Simulation summary

Q: What does DFT (LDA) give for CaB2C2 in Pnnm?
A: The formation energy per atom is -0.22 eV per atom.

Q: What does MACE-MPA-0 (machine-learned potential) give for Sc2LaBiO6 in Cc?
A: The speed of sound (shear waves, polycrystal) is 3.126 km/s and the Debye temperature from elastic constants is 427.1 K.

Q: What does DFT (PBEsol) give for CsCl-type CsI (external pressure of 0.5 GPa)?
A: The compression modulus is 15 GPa.
In experiments on CsI (cubic, Pm-3m) at ambient pressure, the bulk modulus is 13 GPa (293 K, polycrystal average from single-crystal data).

Q: What does DFT (PBEsol) give for SnV2 in I4/mmm?
A: The formation energy per atom is -0.12 eV per atom.

Q: What does PBEsol+SOC give for CoHfPt2 in P4/mmm?
A: The D(E) averaged from about 0.4 eV below to about 0.4 eV above EF is 0.639 states/eV per atom, the highest spin magnetic moment among all atomic sites is 0.869 Bohr magnetons and the maximum absolute local orbital moment is 0.020 Bohr magnetons.

Task: estimate the PBEsol+DMFT result for HfN3V2 in P-6m2.
Answer: max. long-lived d moment (PM state) 0.126 Bohr magnetons, largest instantaneous d-shell magnetic moment 1.696 Bohr magnetons and quasi-particle mass in units of the bare band mass 1.190

Task: estimate the optB86b-vdW result for Ag2AuC6Na3 in C2/m.
Answer: volume per atom 18.1 Å^3/atom

Q: What does hybrid DFT (HSE06) give for BaCuZn in P-6m2?
A: The volume per atom is 27.6 Å^3/atom.